Calculated properties

Crystal & Case & Functional & Remark & Shortest distance from Sn to N [Å] & Mean change in the bond vectors far from the dopants [Å] \\
\hline
isolated slab of 6 cation layers cut parallel to the (100) plane of β-Ga$_2$O$_3$ (space group C2/m) & indexed on a 12.2 × 3.0 × 5.8 Å cell, 2×1 cell, bare, doped with 1 Sn for Ga and 1 N for O per 35 Å² cell, dopants in the middle layers & r2SCAN+rVV10 & not checked against measurements & 2.05 & 0.01 \\